Simulation summary

Q: What does PET-MAD-S 1.6 (machine-learned potential) give for ordered Sr0.5Ba0.5F2 (P4/mmm, No. 123)?
A: The lowest zone-center optical phonon frequency (negative if imaginary) is 111.0 1/cm.

Q: What does LDA give for MnFeNi (P3m1, No. 156)?
A: The ρ_calc is 9.465 g cm⁻³, the average nearest-neighbour interatomic distance is 2.350 Å, the unit-cell parameter a is 2.406 Å, the c-axis lattice parameter is 5.929 Å and the average nearest-neighbor distance at the 12-coordinate Ni site is 2.435 Å.

Task: estimate the PET-MAD-S 1.6 (machine-learned potential) result for WMo2N3 (P-6m2, No. 187).
Answer: heat of formation -0.44 eV/atom

Q: What does GW (G0W0 from LDA) give for InI (Cmcm)?
A: The calculated electronic band gap is 2.02 eV.

Q: What does CHGNet 0.3.0 (machine-learned potential) give for Be3VO4 (Pm-3m, No. 221)?
A: The mean atomic volume is 8.1 A^3/atom.

Q: What does PET-OMAD-S (machine-learned potential) give for InGaAsBi (R3m, No. 160) (in the InGaAsSb lattice)?
A: The bulk modulus B_0 is 58 GPa.

Q: What does WC give for SnIn (C2/m, No. 12) (in the AgIn lattice)?
A: The D(E) averaged from about 0.2 eV below to about 0.2 eV above E_F is 0.450 states/eV per atom.

Q: What does PBEsol give for TiNiGe2Si2 (C2, No. 5) (at 10 GPa)?
A: The D(E) averaged from about 0.2 eV below to about 0.2 eV above E_F is 0.558 states/eV per atom.